Simulation summary

crystal & space group & case & method & remark & result \\
\hline
alpha-quartz SiO$_{2}$ & P3$_{2}$21 & defect pair of a boron dopant on a silicon site and a phosphorus dopant on a silicon site (B$_{\mathrm{Si}}$–P$_{\mathrm{Si}}$), charge -1, spin 1/2, about C1 symmetry, nucleus: O with 1 B at 1.46 Å and 1 Si at 1.59 Å, 3.82 Å from the atom with the most spin & HSE06 & this charge is never the stable one & a$_{iso}$(¹⁷O) -6.16 MHz; A$_{dip}$(¹⁷O) (A∥ = A$_{iso}$ + 2A_dip) -2.29 MHz; quadrupolar coupling constant χ of oxygen-17 -5.89 MHz; EFG asymmetry (V$_{xx}$ − V$_{yy}$)/V$_{zz}$ 0.30; net unpaired spin inside the atomic Voronoi polyhedron 0.013 electrons; s-projected spin magnetization within the atom's PAW sphere 0.001 electrons \\
monoclinic HfO2 & P21/c & Cr on Hf's site, charge 0, spin 1, about C1 symmetry, nucleus: O with 3 Hf at 2.06 to 2.12 Å, 2.76 Å from the atom with the most spin & DD-PBE0 on HSE06 geometries & - & a$_{iso}$(¹⁷O) -2.86 MHz; A$_{dip}$(¹⁷O) (A∥ = A$_{iso}$ + 2A_dip) -1.24 MHz; quadrupolar coupling constant χ of oxygen-17 2.08 MHz; net unpaired spin inside the atomic Voronoi polyhedron 0.010 electrons \\